First-principles data

trigonal intermetallic Mg3IrCu2 (10-10) in P-3m1, trigonal, 7.6 Å thick
functional: r2SCAN+SOC
specific surface energy: 1.42 J/m²

orthorhombic intermetallic Zr3Pt3ZnAl2 (010) in Amm2, orthorhombic, 12.2 Å thick
functional: GGA-PBEsol
specific surface energy: 2.22 J/m²

Sc3Ta2NbC6 in C2/m, (010) surface, 14.3 Å film
functional: SevenNet-l3i5 (machine-learned potential)
specific surface energy: 2.71 J/m²

rhombohedral intermetallic BaMg2Ag2Ga2 (10-11) in R-3m, rhombohedral, 11.6 Å thick
functional: GGA-PBEsol
specific surface energy: 1.03 J/m²

tetragonal intermetallic Pd4Au3Sn (100) in I4/mmm, tetragonal, 10.4 Å thick
functional: HSE
remark: doubtful: it includes the strain energy of another functional's geometry
specific surface energy: 1.11 J/m²

orthorhombic cobalt phosphoselenide (CoPSe) in Pca2_1, orthorhombic, (100)-oriented surface, 11.0 Å thick
functional: HISS
remark: doubtful: it includes the strain energy of another functional's geometry
specific surface energy: 1.23 J/m²

monoclinic ordered Ba0.75Sr0.25 (100) in C2/m, monoclinic, 15.3 Å thick
functional: HSE
remark: doubtful: it includes the strain energy of another functional's geometry
specific surface energy: 0.29 J/m²

tetragonal cadmium(II) fluoride (CdF2) in P4_2/mnm, tetragonal, (110)-oriented surface, 18.1 Å thick
functional: HSE
specific surface energy: 0.42 J/m²

hexagonal intermetallic MgCu2In (11-20) in P6_3/mmc, hexagonal, 10.9 Å thick
functional: PET-OMAD-S (machine-learned potential)
specific surface energy: 1.11 J/m²

tetragonal intermetallic Co2CuAl3 (101) in P4/mmm, tetragonal, 5.4 Å thick
functional: GGA-PBEsol
specific surface energy: 2.52 J/m²

tetragonal GaMoO4F (100) in P4/nmm, tetragonal, 13.6 Å thick
functional: r2SCAN+rVV10
remark: doubtful: it includes the strain energy of another functional's geometry
specific surface energy: 0.63 J/m²

monoclinic intermetallic Ta10W (100) in C2/m, monoclinic, 11.7 Å thick
functional: HSE
remark: doubtful: it includes the strain energy of another functional's geometry
specific surface energy: 2.88 J/m²

orthorhombic MgZn2Te3 (magnesium zinc telluride) in C222_1, orthorhombic, (110)-oriented surface, 17.7 Å thick
functional: r2SCAN+rVV10+SOC
remark: doubtful: it includes the strain energy of another functional's geometry
specific surface energy: 0.56 J/m²

orthorhombic intermetallic SrAg2InGa (010) in Imm2, orthorhombic, 6.7 Å thick
functional: GGA-PBEsol
specific surface energy: 0.87 J/m²

Pb2CdS3 in Imm2, (100) surface, 6.3 Å film
functional: SCAN+rVV10
remark: doubtful: it includes the strain energy of another functional's geometry
specific surface energy: 0.75 J/m²

tetragonal strontium selenate (SrSeO4) in I4_1/a, tetragonal, (001)-oriented surface, 6.1 Å thick
functional: r²SCAN
specific surface energy: 0.48 J/m²